Calculated properties

Formula  Space group  Theory  Result
Sc3SbTe3  P-3  r2SCAN+rVV10  density 5.34 g/cm3; decomposition energy ΔEd (compound minus competing phases) 4 meV/atom; atomization energy per atom 4.63 eV atom⁻¹; electronic density of states at the Fermi level N(EF) 0.09 per eV per atom
Sn2TeI2  R-3m  r2SCAN+rVV10  density 5.51 g/cm3; decomposition energy ΔEd (compound minus competing phases) 13 meV/atom; atomization energy per atom 2.85 eV atom⁻¹
ZnAl2GeAs4  P-42m  r2SCAN meta-GGA  density 4.49 g/cm3; decomposition energy ΔEd (compound minus competing phases) 24 meV/atom; atomization energy per atom 3.41 eV atom⁻¹
Be2Sn3Se3S3Cl4  P-1  r2SCAN meta-GGA  density 3.35 g/cm3; decomposition energy ΔEd (compound minus competing phases) 20 meV/atom; atomization energy per atom 3.50 eV atom⁻¹
Th3Bi  P4/nmm  r2SCAN meta-GGA  density 11.28 g/cm3; decomposition energy ΔEd (compound minus competing phases) 147 meV/atom; atomization energy per atom 5.27 eV atom⁻¹; electronic density of states at the Fermi level N(EF) 0.97 per eV per atom
zirconium osmium boride (ZrOsB)  P-62m  r2SCAN meta-GGA  density 12.07 g/cm3; atomization energy per atom 7.36 eV atom⁻¹; electronic density of states at the Fermi level N(EF) 0.248 per eV per atom
NiRh3O8  Pmmm  r2SCAN meta-GGA  density 6.83 g/cm3; atomization energy per atom 4.54 eV atom⁻¹; electronic density of states at the Fermi level N(EF) 0.32 per eV per atom
Li2ZnGeSe2S2  Pc  r2SCAN+rVV10  density 3.64 g/cm3; decomposition energy ΔEd (compound minus competing phases) 0 meV/atom; atomization energy per atom 3.53 eV atom⁻¹
Y15CuTi15MoO56  C2  r2SCAN meta-GGA  density 5.01 g/cm3; decomposition energy ΔEd (compound minus competing phases) 17 meV/atom; atomization energy per atom 6.94 eV atom⁻¹
silver gold scandium oxide (Ag2Au3Sc5O10)  Cmcm  r2SCAN meta-GGA  density 7.17 g/cm3; decomposition energy ΔEd (compound minus competing phases) 5 meV/atom; atomization energy per atom 5.70 eV atom⁻¹
BaCo3N2  P-3m1  r2SCAN meta-GGA  density 5.32 g/cm3; decomposition energy ΔEd (compound minus competing phases) 208 meV/atom; atomization energy per atom 4.43 eV atom⁻¹; electronic density of states at the Fermi level N(EF) 0.63 per eV per atom
Cu3GaAl10O18  C2/m  r2SCAN meta-GGA  density 4.34 g/cm3; decomposition energy ΔEd (compound minus competing phases) 52 meV/atom; atomization energy per atom 5.95 eV atom⁻¹
Ba2La8Al2Sb2O3  P4/mmm  r2SCAN+rVV10  density 6.01 g/cm3; decomposition energy ΔEd (compound minus competing phases) 13 meV/atom; atomization energy per atom 5.14 eV atom⁻¹; electronic density of states at the Fermi level N(EF) 0.59 per eV per atom
Cu2SnSeS2  Cmc21  r2SCAN meta-GGA  density 5.12 g/cm3; decomposition energy ΔEd (compound minus competing phases) 31 meV/atom; atomization energy per atom 3.62 eV atom⁻¹
Ag4PbMg13In2Te20  P1  r2SCAN+rVV10  density 4.69 g/cm3; decomposition energy ΔEd (compound minus competing phases) 64 meV/atom; atomization energy per atom 3.07 eV atom⁻¹
niobium rhenium silicide (Nb11ReSi24)  C222  r2SCAN meta-GGA  density 6.03 g/cm3; decomposition energy ΔEd (compound minus competing phases) 12 meV/atom; atomization energy per atom 5.80 eV atom⁻¹; electronic density of states at the Fermi level N(EF) 0.33 per eV per atom